DFT results

r2SCAN+rVV10 gives an O atom (in CO; bonded to C) of reacted W(CO)6 (split into C5O5W (on Mo and O) and CO (on Mo)) on p(2×1)-O/Mo(110) (0.5 ML, threefold hollow) (surface coverage 0.89 nm⁻²) (remark: other products may be lower) a bond length O-C of 1.17 Å and a height above the adsorbate-free surface's top heavy atom of 1.6 Å.
ωB97M-V//ωB97X-D3(BJ) gives the gas-phase dissociation SnMe2(SiH3)⁻ → SnMe(SiH3)⁻ + CH3 (remark: not checked against measurements) a dissociation energy at 0 K of 2.37 eV.
HSE06 on r2SCAN geometries gives interstitial Ir in a-SiN:H with 20 at.% H (q = +3 e, Fermi level in mid-gap, arithmetic mean over the global-minimum sites of the cells) (remark: not checked against measurements; the glass is a bond-switching model; the glass settled further in some cells) a solution energy (against a free Ir atom) of -0.68 eV.
DFT-r2SCAN predicts that substitutional Pt on the Rh site at the (111) intrinsic stacking fault in rhodium metal (#225) has a Bader charge of Pt (on the site nearest the fault plane) of -0.33 e, a distance from Pt to its nearest atom (on the site nearest the fault plane) of 2.705 Å, a Bader charge of Pt (far from the fault) of -0.32 e, a distance from Pt to its nearest atom (far from the fault) of 2.706 Å and a relaxation volume (far from the fault) of 1.6 Å³.
DD-RSH-CAM predicts that Ag on the Si site in GeSi₃ (#115) (at the 2g position of the ordered alloy, a site surrounded by 2 Si and 2 Ge atoms at 2.38 Å on average) has a distance from the Ag atom to its nearest neighbour, Si (charge +1) of 2.48 Å, a displacement of the Ag atom from the lattice site (charge +1) of 0.08 Å, a distance from the Ag atom to its nearest neighbour, Si (charge 0) of 2.41 Å, a displacement of the Ag atom from the lattice site (charge 0) of 0.16 Å, a distance from the Ag atom to its nearest neighbour, Si (charge -1) of 2.41 Å and a displacement of the Ag atom from the lattice site (charge -1) of 0.11 Å.
PBE0-D3(BJ) gives the gas-phase reaction In(NHtBu)3 → In(NH2)(NHtBu)2 + Me2C=CH2 a magnitude of the transition state's imaginary frequency of 1310 cm-1, a C-H distance in the transition state (breaking bond) of 1.648 Å, a N-C distance in the transition state (breaking bond) of 1.545 Å and a N-H distance in the transition state (forming bond) of 1.166 Å.
r2SCAN with semicore states predicts that an O atom (bonded to 3 In and 1 Ga at 1.91 to 2.36 Å) in amorphous In-Ga-O with In:Ga = 3:1 (undefected host, quenched structure no. 1) (remark: such values missed their lab check; a learned potential made the glass) has a quadrupole coupling C_Q of ¹⁷O of 3.61 MHz.
rev-vdW-DF2 gives tantala (#12) (remark: not checked against measurements; has imaginary modes) a harmonic free energy of formation at 200 °C (from solid Ta and O2 gas at 1 bar) of -2.639 eV/atom, a harmonic free energy of formation at 300 °C (from solid Ta and O2 gas at 1 bar) of -2.575 eV/atom and a harmonic free energy of formation at 400 °C (from solid Ta and O2 gas at 1 bar) of -2.512 eV/atom.
ωB97M-V//r2SCAN+rVV10 gives the reaction O-H* + TiI4 → O-TiI3* + HI on a-SiO₂ with a surface OH coverage of 4.1 per nm² (cell footprint 1.45 nm²) (remark: not checked against measurements; one patch of a glass that a learned potential made; the slab has a lower form) a reaction energy (from the separated reactants to the adsorbed products) of -0.94 eV, a reaction energy (from the separated reactants to the separated products) of -0.68 eV and a desorption energy of the gaseous product of 0.26 eV.
rev-vdW-DF2//r2SCAN+rVV10 predicts that the reaction C2H2(g) → C2H2* (addition to dangling bonds; one C atom bonds to each site) at the two atoms of one dimer (bare Si and bare Si) on unpassivated, adsorbate-free Si(001) surface, 2×1 (cell cross-section 2.36 nm² parallel to the surface) (remark: not checked against measurements) has a reaction energy (from the separated reactants to the product) of -2.76 eV.
ωB97X-D3(BJ) gives gaseous Htriaz⁻ (doublet, anion of: 1,3-diisopropyltriazene) (remark: more diffuse functions might bind the anion more; the ion is at best metastable) a least positive Hirshfeld charge on one CH3 group of -0.08 e, a most positive Hirshfeld charge on one CH3 group of -0.05 e, a least positive Hirshfeld charge on one CH group of -0.06 e, a most positive Hirshfeld charge on one CH group of -0.03 e, a least positive Hirshfeld charge on one N atom that bears no H of -0.30 e and a most positive Hirshfeld charge on one N atom that bears no H of -0.23 e.
DFT-r2SCAN gives an O atom (neighbours Zn at 1.94 Å (which has 4 O), Zn at 1.98 Å (4 O), Zn at 1.99 Å (5 O), Zn at 2.15 Å (4 O); 3.55 Å from the defect) at an O vacancy (charge 0; the missing O was bonded to 4 Zn; nearest metals Zn at 1.5 Å, Zn at 1.9 Å, Zn at 2.2 Å, Zn at 2.3 Å and Zn at 3.3 Å) in amorphous In-Zn oxide (In:Zn = 1:3) (remark: such values missed their lab check; a learned potential made the glass; includes a lasting rearrangement of the glass) a quadrupole coupling C_Q of ¹⁷O of -2.87 MHz and a field-gradient asymmetry η of 0.86.
r2SCAN+rVV10 gives the reaction P=O + HF → P(F)-OH of one molecule with one P=O bond in BPSG with an atomic ratio B:P:Si = 3:2:14 (modeled as Si₂₈B₆P₄O₇₅) (lowest obtained in a survey of bonds of the same type) (remark: this method missed its lab check on reaction energies; the glass is a bond-switching model) a reaction energy (from the free gas and the empty glass, negative if favourable) of -0.61 eV.
harmonic transition-state theory on optB88-vdW//rev-vdW-DF2 gives F atom transfer from adsorbed WF₆ to the Si-terminated (112) surface of tetragonal WSi₂, leaving WF₅* (remark: the same calculation in rev-vdW-DF2 missed its lab check on barriers; the saddle is mainly another motion than the bond's breaking) a log10 of the forward rate constant in s⁻¹ (200 °C) of 10.4, a log10 of the forward rate constant in s⁻¹ (300 °C) of 10.6, a log10 of the forward rate constant in s⁻¹ (400 °C) of 10.8, a log10 of the backward rate constant in s⁻¹ (300 °C, per site at unit coverages) of 0.6 and a log10 of the reaction probability per collision from the gas (300 °C) of 0.0.
B3LYP-D4/C-PCM gives the third intermediate in the aqueous cleavage of the Ge-Si bond of GeHF2-SiH3 (a cluster model of SiGe) by F⁻ (3 further explicit waters, etchant at 1 mol/L, associative path; at this point: with the bond broken and a new group on the center) a Ge-Si distance (bond to the leaving group) of 4.402 Å, a Ge-O distance (new bond) of 2.019 Å and an angle between the new bond and the bond to the leaving group of 45 degrees.
ωB97M(2)//PBE0-D3(BJ) predicts that the gas-phase reaction AsEt3 + NH3 → AsEt2(NH2) + C2H6 (remark: not checked against measurements; the barrier from the reactants' complex may be much higher) has an activation enthalpy at 298 K (one step, from separated reactants) of 265.4 kJ/mol.
DFT-r2SCAN gives H_i in amorphous InGaZnO₄ with a low mass density of 4.75 g/cm³ (simulation cell of 168 atoms, sample ID 8) (remark: a learned potential made the glass; the activation energy is too high, to judge by measurements) a long-range migration barrier from the deepest site (charge +1) of 1.76 eV.
DFT-r2SCAN predicts that interstitial In diffusion in hafnia (#29) (path: the lowest for long-range travel along one line, charge +1) (remark: a rival form or path lies close; not checked against measurements) has a migration barrier at a hydrostatic volume change of -1.5% of 1.473 eV, a migration barrier at a hydrostatic volume change of +1.5% of 1.266 eV, a migration barrier at -2% biaxial strain in the (001) plane of 1.881 eV, a migration barrier at -1% strain under uniaxial stress along [100] of 1.533 eV and a migration barrier at +1% strain under uniaxial stress along [100] of 1.193 eV.
rev-vdW-DF2 predicts that the reaction H2O* + O* → 2 OH* on Si-terminated hexagonal MoSi2(10-11) (remark: not checked against measurements) has a reaction energy (each species adsorbed separately) of -0.88 eV.
HSE06 on r2SCAN geometries predicts that an O atom (bonded to 3 In and 1 Zn; 3.86 Å from the defect) at an O vacancy holding one H (charge -1; as H on metal; the missing O was bonded to 3 In and 1 Zn; nearest metals Zn at 1.8 Å, In at 1.8 Å, In at 2.2 Å, Zn at 2.9 Å and In at 3.2 Å) in amorphous In-Zn oxide (In:Zn = 2:1) (remark: such values missed their lab check; a learned potential made the glass; it may ionize in a larger cell; metals trap two of the electrons, and in HSE06 such forms are almost never as stable as charge +1) has a quadrupole coupling C_Q of ¹⁷O of -1.14 MHz.
rev-vdW-DF2 gives trititanium pentoxide (#12) a shortest O-O distance of 2.625 Å, a shortest O-Ti distance of 1.879 Å and a shortest Ti-Ti distance of 2.676 Å.
r2SCAN+rVV10 predicts that an inhibitor layer of butyl(dimethylamino)dimethylsilane (bound by SiMe2(nBu)(NMe2) → SiC8H20N* + ½ H2) on clean copper (111) surface (cell footprint 1.48 nm²) (remark: this method missed its lab check on layers' densities and losses) has a saturation coverage (until sites run out or further molecules gain over 0.5 eV less than the first) of 1.3 molecules per nm².
LC-ωPBE-D3(BJ)/SMD//B3LYP-D4 predicts that Ge–O bond cleavage in GeF₃-OSiH₃ (a cluster model of SiGe oxide) by aqueous HF₂⁻ (1 M etchant, 3 more waters treated explicitly, associative channel) (remark: this method missed its lab check) has a Gibbs energy of the product complex relative to the separated reactants (25 °C) of -79.9 kJ/mol.
r2SCAN ΔSCF predicts that an O atom (bonded to 1 Ti at 1.97 Å and 3 Hf at 2.10 to 2.82 Å; 3.1 Å from the defect's centre; 2.1 Å into the monoclinic HfO2(010) from the electrode's outer plane) at an N vacancy (in the electrode's outer plane) in a stack of TiN(001)/m-HfO₂(010)/TiN(001) stack with 3.7 extra O atoms per nm² (remark: atoms' shifts narrowly missed their lab check; one small model of the interface; the oxide's binding energies are probably too high) has a core-level O 1s binding energy (from the Fermi level, calibrated to one measured line) of 530.50 eV.
ωB97M-V/C-PCM//B3LYP-D4 predicts that the wet-chemical oxidation of the Ge-H bond in a GeH(SiH₃)₂-H cluster representing SiGe by aqueous HO₂⁻ (3 further explicit waters, etchant at 1 mol/L) (remark: this method missed its lab check) has a Gibbs energy of the reactant complex relative to the separated reactants (25 °C) of 28.6 kJ/mol and a Gibbs energy of the product complex relative to the separated reactants (25 °C) of -328.0 kJ/mol.
ωB97X-D3(BJ) gives gaseous GaF(NH2) (name: amidofluorogallium) a Ga-F distance of 1.773 Å, a Ga-N distance of 1.833 Å and a F-Ga-N angle of 114 degrees.
scalar-relativistic r2SCAN predicts that the Pd + Tl system (two neutral atoms in free space) (lowest state found, classical two-body scattering using the repulsive portion of V(R), COM collision energy) (remark: not checked against measurements) has a momentum-transfer cross section (at 100 eV) of 5.70 Å², a momentum-transfer cross section (at 300 eV) of 3.73 Å², a momentum-transfer cross section (at 1000 eV) of 2.15 Å² and a momentum-transfer cross section (at 3000 eV) of 1.21 Å².
DFT-HSE06 gives O on the F site in fluorite calcium fluoride (most stable configuration of each charge state) (remark: not checked against measurements) a change in formation energy at a hydrostatic volume change of -1.5% (charge -1, Fermi level at the valence band top) of 46 meV, a change in formation energy at a hydrostatic volume change of +1.5% (charge -1, Fermi level at the valence band top) of -48 meV, a change in formation energy at -2% biaxial strain in the (001) plane in the most favourable orientation (charge -1, Fermi level at the valence band top) of 29 meV, a change in formation energy at +2% biaxial strain in the (001) plane in the most favourable orientation (charge -1, Fermi level at the valence band top) of -207 meV, a change in formation energy at -1% strain under uniaxial stress along [110] in the most favourable orientation (charge -1, Fermi level at the valence band top) of 4 meV and a change in formation energy at +1% strain under uniaxial stress along [110] in the most favourable orientation (charge -1, Fermi level at the valence band top) of -27 meV.
scalar-relativistic CCSD(T) gives an isolated pair of neutral Fe and Ge atoms (lowest electronic state found, relative to the separate atoms) (remark: not checked against measurements; less sure, as one determinant describes the pair poorly) an interaction energy (1.1 Å apart) of 60.60 eV, an interaction energy (1.2 Å apart) of 37.87 eV, an interaction energy (1.5 Å apart) of 8.395 eV and an interaction energy (1.6 Å apart) of 4.628 eV.
r2SCAN-D4/SMD//B3LYP-D4 with no outer waters and a literature proton hydration energy gives the acid dissociation [Fe(H₃SiO₄)(H₂O)₅]²⁺ ⇌ [Fe(H₃SiO₄)(OH)(H₂O)₄]⁺ + H⁺ in water (ligand, in any protonation state: silicate) (remark: the same calculation in ωB97M-V/SMD missed its lab check; the method's mean absolute error on like measurements is 4.0 log units) a pKa at 25 °C of -1.4.
dielectric-dependent r2SCAN hybrid on r2SCAN geometries gives As-site S at the 90° Ga-core Shockley partial in gallium(III) arsenide (#216) (Burgers vector 1/6⟨112⟩, line along ⟨110⟩, glide plane (111), core structure: glide set, with the double-period reconstruction, one defect per 16.0 Å of line) (remark: the same calculation in r2SCAN missed its lab check in Si; includes the potential of a charged line, which depends on the cell) a binding energy to the dislocation (positive if they attract, charge +1) of 0.62 eV.
binary-encounter-Bethe (BEB) theory on Hartree-Fock orbitals with an ωB97M-V threshold gives gaseous MoOCl(NH2) (name: amidochlorooxomolybdenum) (remark: not checked against measurements; Hartree-Fock's electronic state may differ from DFT's; a ground state's spin is unsure) a peak total electron-impact ionization cross section of 10.9 Å² and an electron energy at the peak of the ionization cross section of 80 eV.